First-principles data

La3Bi2Te (lanthanum bismuth telluride) (#164), (11-20)-oriented surface, 6.9 Å film by r²SCAN+rVV10 → work function 3.21 eV
CuZn3Ga intermetallic (#63), (110)-oriented surface, 8.1 Å film by HSE06 → work function 4.21 eV
Tl2HgSiSe4 (001) surface (#121), 13.4 Å film by r2SCAN → work function 5.63 eV
PdAuSn intermetallic (#107), (110)-oriented surface, 12.5 Å film by r2SCAN → work function 4.65 eV
PtZnIn, (110) film, about 11 Å thick, with Ga for the outermost In by HSE06 (remark: doubtful: the k-mesh, or the interpolation on it, may be too coarse) → work function 4.29 eV
CaCoSi (calcium cobalt silicide) (#129), (100)-oriented surface, 13.5 Å film by HSE06 → work function 3.50 eV
RuCuAl3 (I4mm), (110) surface, 4.4 Å film by r2SCAN → work function 4.60 eV
Pt4Ag intermetallic (#12), (100)-oriented surface, 12.2 Å film by TM → work function 5.46 eV
TiNbSi4 (C2/m), (100) surface, 6.8 Å film by HSE12s → work function 4.30 eV
TiGa2 intermetallic, thin (001)-oriented layer, about 12 Å thick, with In for the outermost Ga by HSE06 → work function 3.89 eV
Nb3Au (P4/mmm), (110) surface, 9.5 Å film by PBEsol → work function 4.52 eV
Ag2CuAl2 intermetallic (#166), (10-11)-oriented surface, 9.9 Å film by r2SCAN → work function 4.12 eV
full-Heusler ZrNi2Sn (110) surface, 11.0 Å film by LDA → work function 4.31 eV
HfCoAs (hafnium cobalt arsenide) (#62), (100)-oriented surface, 9.6 Å film by r2SCAN → work function 4.55 eV
Sc6WSb2 (P-62m), (10-10) surface, 6.5 Å film by PBEsol (remark: doubtful) → work function 3.25 eV
VB (vanadium boride) (#62), (001)-oriented surface, 8.5 Å film by PBEsol → work function 4.38 eV
MgLaZn2In intermetallic (#119), (100)-oriented surface, 8.8 Å film by rev-vdW-DF2 → work function 3.80 eV
Nb4SiBi2 (101) surface (#140), 11.1 Å film by HSE12s → work function 3.95 eV
Ag3SF2 (010) surface (#71), 7.3 Å film by HSE06 → work function 5.46 eV
VO (vanadium oxide) (#129), (001)-oriented surface, 4.5 Å film by LDA+SOC (remark: doubtful) → work function 4.16 eV
V3C (vanadium carbide) (#62), (010)-oriented surface, 9.8 Å film by HSE06 → work function 4.00 eV
SbTeCl (P3m1), sheet, 3 layers by HISS+SOC (remark: doubtful) → work function 7.44 eV
PtCu intermetallic (#141), (001)-oriented surface, 9.5 Å film by PBEsol → work function 5.47 eV
Ba2SrZn intermetallic, thin (110)-oriented layer, about 8 Å thick, with La for the outermost Ba by r2SCAN → work function 2.72 eV